Calculated properties

We ran r²SCAN+rVV10 with HSE06 band edges on Ba_i in BaSr2As2 [P-3m1, #164] (remark: further charges may be stable) and found that its transition level ε(2+/1+) measured from the VBM is 1.84 eV, its transition level ε(2+/1+) measured down from the CBM is 0.18 eV, its transition level ε(1+/0) measured from the VBM is 1.98 eV and its transition level ε(1+/0) measured down from the CBM is 0.04 eV.
We ran r²SCAN with HSE06 band edges on Be_B in cubic boron phosphide and found that its number of unpaired spins in charge state 0 is 1 and its number of unpaired spins in charge state -1 is 0.00.
We ran r²SCAN+rVV10 on the random-alloy phase of CdSi0.1Sn0.9P2 [I-42d, #122] and found that its enthalpy of formation is -0.17 eV per atom.
When Ti_Al in Al4SiO8 [C2/m, #12] (site 4i at 0.24 0 0.64) is calculated with r²SCAN with HSE06 band edges, the number of unpaired spins in charge state +1 is 0.00, the number of unpaired spins in charge state 0 is 1 and the number of unpaired spins in charge state -1 is 2.
We ran DFT-r2SCAN on stannite Cu2HgGeS4 [I-42m, #121] and found that its enthalpy of formation is -0.38 eV per atom.
We ran DFT-r2SCAN on the (10-12) surface plane of Y5Ir3 [P63/mcm, #193] (terminated by Ir over Y) and found that its Δz of surface Ir (positive away from the slab center) is -0.65 angstrom.
We ran r²SCAN+rVV10 with HSE06 band edges on Ce_Cd in Ag2CdSnSe2S2 [Fmm2, #42] (in the growth that favours it most) (remark: further charges may be stable) and found that its formation energy with the Fermi level at midgap is 1.47 eV.
When the (110) surface plane of zircon-type ytterbium phosphate (terminated by 2 O over YbP) is calculated with DFT-r2SCAN, the Δz of surface O (positive away from the slab center) is 0.06 angstrom.
When S vacancy in Zn5Te4S [Imm2] (in the growth that favours it most) is calculated with r²SCAN+rVV10 with HSE06 band edges, the formation energy with the Fermi level at midgap is 1.64 eV.
When the (210) surface plane of Zr4CN3 [Pm-3m, #221] (terminated by ZrN (out of Zr2CN) over Zr2N2 and, on the other side, terminated by ZrC (out of Zr2CN) over Zr2N2) is calculated with DFT-r2SCAN, the mean surface excess energy per unit area is 2.44 J m-2 and the half the trace of the mean surface stress tensor (tensile positive) is 1.7 N/m.
When the (103) surface plane of ordered Mg0.2Hg0.8Se [I-4m2, #119] (terminated by Hg over Se, Hg, Se, Hg, Se and Hg and, on the other side, terminated by Se over Mg) is calculated with r²SCAN+rVV10, the mean surface excess energy per unit area is 0.56 J m-2 and the half the trace of the mean surface stress tensor (tensile positive) is -0.1 N/m.
When neutral Va_Ni in D011 nickel trialuminide (Ni-rich) is calculated with DFT-r2SCAN, the defect formation energy (no ionic relaxation) is 2.51 eV and the change in total magnetic moment is 0.0 μ_B.
When the (110) surface plane of Ca2CrN3 [P-1, #2] (terminated by Ca over N) is calculated with DFT-r2SCAN, the Δz of surface Ca (positive away from the slab center) is -0.19 angstrom.
When the (10-11) surface plane of BaGa4O7 [P63/m, #176] (terminated by O over O and Ga) is calculated with DFT-r2SCAN, the Δz of surface O (positive away from the slab center) is 0.05 angstrom.
When Va_Ga in ordered GaAs0.75P0.25 [P-43m, #215] (in the growth that favours it most) is calculated with r²SCAN with HSE06 band edges, the formation energy with the Fermi level at midgap is 2.44 eV.
We ran DFT-r2SCAN on the (10-11) surface plane of CoNi7 [P-6m2, #187] (terminated by 2 Ni over 2 Ni and 2 Ni) and found that its work function Φ is 4.54 eV.
We ran r²SCAN+rVV10 on PtTiSe4 [P2/m] and found that its average volume per atom is 22.1 Å³ per atom.
We ran r²SCAN with HSE06 band edges on Va_Si in chalcopyrite BeSiAs2 (in the growth that favours it most) (remark: further charges may be stable) and found that its formation energy at the VBM for charge state +2 is 1.93 eV, its formation energy at the VBM for charge state +1 is 1.96 eV, its formation energy at the VBM for charge state 0 is 2.43 eV, its formation energy at the VBM for charge state -1 is 3.79 eV, its formation energy at the VBM for charge state -2 is 4.94 eV and its formation energy at the VBM for charge state -3 is 6.54 eV.
We ran DFT-r2SCAN on the (111) surface of Y3SnC [Pm-3m] (ending in half a plane of C over Y3Sn) and found that its Δz of surface C (positive away from the slab center) is -0.38 angstrom.
When the (001) surface plane of M'-thulium tantalate (terminated by a half layer of O over a half layer of O and O, from the bulk band edges) is calculated with DFT-HSE06 (remark: 4f levels left out), the ionisation energy is 8.84 eV.
We ran r²SCAN+rVV10 on the (001) surface of Sc4Te4Se [C2/m] (ending in Te over Sc and Te) and found that its scalar surface stress ½ Tr f (positive if tensile) is 0.4 N/m.
We ran r²SCAN+rVV10 with HSE06 band edges on Va_Se in ordered W0.25Mo0.75Se2 [P-6m2, #187] (site 2h at 1/3 2/3 0.44) (remark: further charges may be stable) and found that its zero-phonon energy for hole capture at a centre of charge -1 is 0.89 eV, its lattice relaxation energy for hole capture by the -1 charge state is 0.07 eV, its emission maximum assuming radiative hole capture by a center of charge -1 is 0.82 eV and its PL band width W(300 K) for hole capture by the -1 state is 0.14 eV.
We ran DFT-HSE06 on the random-alloy phase of BiAs0.5V0.5O4 [I41/a, #88] and found that its computed energy gap is 3.67 eV.
We ran DFT-r2SCAN on the (100) surface plane of Heusler CuAuZn2 [Fm-3m, #225] (terminated by a half layer of Zn over CuAu) and found that its scalar surface stress ½ Tr f (positive if tensile) is 1.7 N/m.
When Na_Rb in RbNaS [P4/nmm, #129] is calculated with r²SCAN+rVV10 with HSE06 band edges, the transition level ε(1+/0) measured from the VBM is 0.36 eV and the transition level ε(1+/0) measured down from the CBM is 3.11 eV.
When the (001) surface plane of Y2TiVO6 [P21/c, #14] (terminated by a half layer of Y2O2 over 2 O, TiV, 2 O, Y2O2 and 2 O, from the bulk band edges) is calculated with r²SCAN+U, the ionisation energy is 1.99 eV.
We ran DFT-r2SCAN on a random alloy of Ti0.75Ta2.25AlC2 [P63/mmc] and found that its average volume per atom is 13.1 Å³ per atom.
We ran DFT-r2SCAN on the (101) surface plane of CoPdP [P4/nmm, #129] (terminated by Pd over Co) and found that its scalar surface stress ½ Tr f (positive if tensile) is 1.3 N/m.
When the Va_N–B_Al pair in aluminum nitride (AlN) is calculated with DFT-HSE06 (remark: B_Al–v_N can rearrange into a lower defect), the defect magnetic moment μ in the q = +3 state is 0 μ_B, the defect magnetic moment μ in the q = +2 state is 1 μ_B, the defect magnetic moment μ in the q = +1 state is 0 μ_B, the defect magnetic moment μ in the q = 0 state is 1 μ_B and the defect magnetic moment μ in the q = -1 state is 0 μ_B.
When CrTi2O5 [P-1, #2] is calculated with r²SCAN+U, the energy above the convex hull is 0.0 meV per atom and the theoretical density is 4.48 g/cc.
When Va_Sb in RhSbS3 [Pnma, #62] is calculated with r²SCAN with HSE06 band edges (remark: further charges may be stable), the number of unpaired spins in charge state +1 is 0.00, the number of unpaired spins in charge state -1 is 0.00, the number of unpaired spins in charge state -2 is 1 and the number of unpaired spins in charge state -3 is 0.00.
We ran r²SCAN with HSE06 band edges on Ga_Mg in MgGa2GeN4 [I-42m, #121] (in the growth that favours it most) and found that its formation energy with the Fermi level at midgap is -0.04 eV.